| Compound | Space group | Functional | Unscreened plasma energy of free electrons [eV] | Least unscreened plasma energy over polarisations [eV] | Lowest plasmon [eV] | Plasmonic quality −ε1/ε2 at 633 nm | Sunlight absorbed by an opaque piece [%] | Daylight through a 10 nm film [%] |
|---|---|---|---|---|---|---|---|---|
| rhombohedral Y₂Fe₃Ni | R3̄m, No. 166 | r²SCAN | 3.42 | 3.29 | 8.27 | 0.26 | 40 | 25 |
| hexagonal Nb₂PtZn₃ | P6₃/mmc, No. 194 | r²SCAN | 3.28 | 3.09 | 17.44 | 0.14 | 39 | 23 |